DFT results

r2SCAN ΔSCF on r2SCAN+rVV10 geometries run on Ru(0001) (clean surface), C atom (bonded to O and S) of intact adsorbed COS, adsorption density 0.99 nm⁻² (remark: not checked against measurements; at best metastable, as a reacted form is lower) finished: C 1s CLS with the bare substrate's work function added, vs. gaseous COS (C site bonded to O and S) = -3.49 eV, initial-state part of the C 1s shift (relative to C bonded to O and S in gaseous COS, after adding the adsorbate-free surface's work function) = 0.98 eV, final-state (screening) part of the C 1s shift (relative to C bonded to O and S in gaseous COS, after adding the adsorbate-free surface's work function) = -4.47 eV
r2SCAN ΔSCF on r2SCAN+rVV10 geometries run on hydroxylated wurtzite ZnO(0001), with 5.6 bridging OH per nm², C atom (in C2H7InNO; bonded to 3 H and N; one of 2 alike) of the adsorbed product of the step O-In(NMe2)2* + H2O → O-In(NMe2)(OH)* + HNMe2 (earlier: In(NMe2)3 monomer binds at O-H and loses NMe2 as HNMe2), coverage 0.92 per nm² (remark: not checked against measurements; the slab has an unscreened polarization field; the product may have lower forms) finished: core-level C 1s binding-energy shift (relative to C bonded to 3 H and N in gaseous In(NMe2)3) = -2.12 eV, initial-state part of the C 1s shift (relative to C bonded to 3 H and N in gaseous In(NMe2)3) = -0.88 eV, final-state (screening) part of the C 1s shift (relative to C bonded to 3 H and N in gaseous In(NMe2)3) = -1.24 eV
HSE06 ΔSCF run on 4H-SiC(11-20) with an overlayer of SiO2, C atom (bonded to 1 H at 1.10 Å and 3 Si at 1.85 to 1.86 Å; bonded to the added H; 0.7 Å into the 4H-SiC from the interface) at a Si vacancy with added 2 H (charge -1; spin moment 1 μB; 2.1 Å into the 4H-SiC from the interface) in a stack (remark: atoms' shifts narrowly missed their lab check; one small model of the interface; the mean of any spin-split line) finished: C 1s core-level shift relative to the mean binding energy inside defect-free 4H-SiC = -0.51 eV
r2SCAN ΔSCF on r2SCAN+rVV10 geometries run on bare AlN(10-10), C atom (in C6H16NSi; bonded to H, 2 C and N; one of 2 alike) of reacted SiH3(NiPr2) (split into C6H16NSi (on Al and N) and H (on Al)), coverage 1.08 per nm² (remark: not checked against measurements; other products may be lower) finished: core-level C 1s binding-energy shift (relative to C bonded to H, N and 2 C in gaseous SiH3(NiPr2)) = 0.27 eV, initial-state part of the C 1s shift (relative to C bonded to H, N and 2 C in gaseous SiH3(NiPr2)) = 1.52 eV, final-state (screening) part of the C 1s shift (relative to C bonded to H, N and 2 C in gaseous SiH3(NiPr2)) = -1.25 eV
PBEsol ΔSCF on r2SCAN+rVV10 geometries run on clean c-TaN(100) with a distorted structure, C atom (bonded to 2 H and 2 C; 2.9 Å above the adsorbate-free surface's top heavy atom) of intact adsorbed Ru(EtCp)2, adsorption density 0.65 nm⁻² (remark: not checked against measurements; the thin slab distorts; the surface is metastable, as it has a lower form; a lower magnetic state wasn't used; partly dissociated, with a bond stretched by over 18%; the slab is probably too thin, so it may be 0.4 eV off; a bond of the surface opens) finished: core-level C 1s binding-energy shift (relative to C bonded to 2 H and 2 C in gaseous Ru(EtCp)2, after adding the adsorbate-free surface's work function) = -1.58 eV
PBEsol ΔSCF on r2SCAN+rVV10 geometries run on W(110) (clean surface), C atom (bonded to 2 H, N and C; one of 2 alike) of intact adsorbed SiMe3(NEt2), adsorption density 0.88 nm⁻² (remark: not checked against measurements) finished: core-level C 1s binding-energy shift (relative to C bonded to 2 H, N and C in gaseous SiMe3(NEt2), after adding the adsorbate-free surface's work function) = -0.39 eV
PBEsol ΔSCF on r2SCAN+rVV10 geometries run on bare monoclinic HfO2(001), C atom (in C4F4; bonded to F and 2 C) of reacted hexafluorobutadiene (split into C4F4 (on Hf and O) and 2 × F (on Hf)), coverage 0.95 per nm² (remark: not checked against measurements; the surface is metastable, as it has a lower form; other products may be lower; less sure, as electrons probably drifted into a level that the hole pulls down) finished: shift in C 1s binding energy relative to the C with 2 C and F neighbours in gaseous C4F6 = -1.02 eV
PBEsol ΔSCF on r2SCAN geometries run on 4H-silicon carbide, scandium-on-silicon substitution next to a chlorine-on-carbon substitution, 4H polytype, charge +2, on the C site with 4 Si at 1.89 Å and the Si site with 4 C at 1.88 to 1.89 Å, atom: C with 3 Si at 1.82 to 1.86 Å and 1 Sc at 2.06 Å, 2.1 Å from the defect (remark: such values missed their lab check) finished: carbon 1s core-electron binding energy minus its value at the same site in the defect-free lattice = -0.30 eV, C 1s core-level shift with respect to the site-averaged pristine bulk value = -0.32 eV
HSE06 ΔSCF on r2SCAN+rVV10 geometries run on α-cristobalite SiO2(101) with 4.9 Q³ silanols/nm², C atom (in C4H12NOSi; bonded to N and 3 C) of the adsorbed product of the step O-SiH2(NHtBu)* + OH → O-SiH(NHtBu)(OH)* + H (earlier: SiH2(NHtBu)2 binds at O-H and loses NHtBu as tBuNH2), adsorption density 0.61 nm⁻² (remark: not checked against measurements; the product may have lower forms) finished: core-level C 1s binding-energy shift (relative to C bonded to N and 3 C in gaseous SiH2(NHtBu)2) = 0.23 eV
r2SCAN ΔSCF on r2SCAN+rVV10 geometries run on hydroxylated anatase TiO2(001), with 4.7 terminal OH per nm², C atom (in C6H18N3Zr; bonded to 3 H and N; one of 6 alike) of the adsorbed product of the step O-H* + Zr(NMe2)4 → O-Zr(NMe2)3* + HNMe2, coverage 0.78 per nm² (remark: not checked against measurements; the real surface's full reconstruction is left out; the product may have lower forms) finished: C 1s core-level binding-energy shift relative to C bonded to 3 H and N in gaseous Zr(NMe2)4, averaged over 8 such atoms = -0.13 eV, initial-state part of the C 1s shift (relative to C bonded to 3 H and N in gaseous Zr(NMe2)4, a mean over 8 such atoms) = 1.16 eV, final-state contribution to the C 1s core-level binding-energy shift relative to C bonded to 3 H and N in gas-phase Zr(NMe2)4, averaged over 8 such atoms = -1.29 eV
r2SCAN ΔSCF on r2SCAN+rVV10 geometries run on Mo(110), with half a layer of O in threefold hollows (2×1), C atom (in C12H30HfN3; bonded to 3 H and C; one of 6 alike) of reacted Hf(NEt2)4 (split into C12H30HfN3 (on O) and C4H10N (on Mo)), coverage 0.55 per nm² (remark: not checked against measurements; other products may be lower) finished: core-level C 1s binding-energy shift (relative to C bonded to 3 H and C in gaseous Hf(NEt2)4, after adding the adsorbate-free surface's work function) = -0.37 eV, initial-state part of the C 1s shift (relative to C bonded to 3 H and C in gaseous Hf(NEt2)4, after adding the adsorbate-free surface's work function) = 1.11 eV, final-state (screening) part of the C 1s shift (relative to C bonded to 3 H and C in gaseous Hf(NEt2)4, after adding the adsorbate-free surface's work function) = -1.48 eV
r2SCAN ΔSCF on r2SCAN+rVV10 geometries run on hydroxylated (-111) face of monoclinic-phase ZrO2 bearing 4.5 bridging OH groups per square nanometer, C atom (in C6H4N3; bonded to H and 2 C; one of 4 alike) of reacted benzotriazole (split into C6H4N3 (on Zr) and H (on O)), adsorption density 0.75 nm⁻² (remark: not checked against measurements; other products may be lower) finished: core-level C 1s binding-energy shift (relative to C bonded to H and 2 C in gaseous benzotriazole, a mean over 4 such atoms) = -0.98 eV, initial-state part of the C 1s shift (relative to C bonded to H and 2 C in gaseous benzotriazole, a mean over 4 such atoms) = 0.03 eV, final-state (screening) part of the C 1s shift (relative to C bonded to H and 2 C in gaseous benzotriazole, a mean over 4 such atoms) = -1.01 eV